Simulation summary

[PBEsol] supported Sb_4 cluster on bare GaAs(110), adsorption only, no surface reaction (remark: the same calculation in r2SCAN+rVV10 missed its lab check): total energy difference, heaped or upright configuration minus flat-lying configuration = 0.63 eV
[collision-limit rate theory on r2SCAN-D4//ωB97X-D3(BJ)] gas-phase reaction Al(CH3CH(CH3)O)(CH3)2 + Si(NH2)(OSiH3)3 → Al(NHSi(OSiH3)3)(CH3)2 + CH3CH(CH3)OH, second reactant: a molecular model of an amino group on oxide; surface modeled: silicon oxynitride (remark: not checked against measurements; no saddle was found, and the real rate may be far lower; the pair has a much lower bound form, so the molecule may stay on the site instead; the new group bends back onto the metal, which a surface may not allow; the path was sought to a higher form of the product, so it may be slower): log10 rate constant (upper bound, cm3 molecule-1 s-1, 100 °C, high-P limit) = -13.9, log10 rate constant (upper bound, cm3 molecule-1 s-1, 200 °C, high-P limit) = -13.2, log10 rate constant (upper bound, cm3 molecule-1 s-1, 300 °C, high-P limit) = -12.8, log10 rate constant (upper bound, cm3 molecule-1 s-1, 400 °C, high-P limit) = -12.5
[r2SCAN] amorphous In-Ga-Zn oxide (In:Ga:Zn = 4:2:3), In atom (neighbours O at 2.09, 2.19, 2.20 and 2.30 Å; H at 1.76 Å; nearest metal Ga at 3.18 Å; 1.76 Å from the defect) at an O vacancy holding one H (charge -1; as H on metal; the missing O was bonded to 1 In, 1 Ga and 2 Zn; nearest metals Ga at 1.7 Å, Zn at 1.9 Å, Zn at 1.9 Å, In at 2.6 Å and Ga at 3.2 Å) (remark: such values missed their lab check, which had only other elements; a learned potential made the glass; metals trap two of the electrons, and in HSE06 such forms are almost never as stable as charge +1): quadrupole coupling constant C_Q of ¹¹⁵In = -320 MHz, EFG tensor asymmetry = 0.27
[rev-vdW-DF2] SiH3Cl* ⟶ SiH3* + Cl* on a 15.8 nm⁻² Si-precovered, Si-terminated PtSi(011) surface (b < a < c), surface cell area 1.58 nm² (remark: this method missed its lab check on clean surfaces' barriers; the surface itself rearranges; the layer rearranges into a lower form than its reference; the search may have missed a lower arrangement of the layer): reverse activation barrier from the separately adsorbed products = 1.75 eV